r2SCAN+rVV10 predicts that a Pca2_1 ZrO2 (011) slab in vacuum (8 cation layers) (polar axis c, in-plane lattice relaxed, with areas as cut, with 1 × (OH⁻ added on the positive face and H⁺ added on the negative face) per 38 Å² cell) (remark: not checked against measurements) has a change from the bulk in the spacing between cation layers 1 and 2 (counted from the polarization's positive face) of -22.5 %, a change from the bulk in the spacing between cation layers 2 and 3 (counted from the polarization's positive face) of 12.0 %, a change from the bulk in the spacing between cation layers 3 and 4 (counted from the polarization's positive face) of -2.1 %, a change from the bulk in the spacing between cation layers 4 and 5 (counted from the polarization's positive face) of 3.2 %, a change from the bulk in the spacing between cation layers 5 and 6 (counted from the polarization's positive face) of -1.2 % and a change from the bulk in the spacing between cation layers 6 and 7 (counted from the polarization's positive face) of 5.4 %.
r2SCAN+rVV10 predicts that a free-standing (111) film of 5 cation layers cut from polar orthorhombic (Pca21) HfO2 (polar axis c, with 2 H2O taken up on each face per 45 Å² cell) (remark: not checked against measurements) has a change from the bulk in the spacing between cation layers 1 and 2 (counted from the polarization's positive face) of 2.2 %, a change from the bulk in the spacing between cation layers 2 and 3 (counted from the polarization's positive face) of 1.0 %, a change from the bulk in the spacing between cation layers 3 and 4 (counted from the polarization's positive face) of 0.9 % and a change from the bulk in the spacing between cation layers 4 and 5 (counted from the polarization's positive face) of 0.9 %.
r2SCAN+rVV10 predicts that a Pca2_1 Hf0.5Zr0.5O2 (111) slab in vacuum (5 cation layers) (polar axis c, Hf and Zr in alternate planes, at +3% biaxial strain, with 1 × (OH⁻ added on the positive face and H⁺ added on the negative face) per 48 Å² cell) (remark: not checked against measurements) has a change from the bulk in the spacing between cation layers 1 and 2 (counted from the polarization's positive face) of -0.3 %, a change from the bulk in the spacing between cation layers 2 and 3 (counted from the polarization's positive face) of 0.0 %, a change from the bulk in the spacing between cation layers 3 and 4 (counted from the polarization's positive face) of 0.0 % and a change from the bulk in the spacing between cation layers 4 and 5 (counted from the polarization's positive face) of -0.4 %.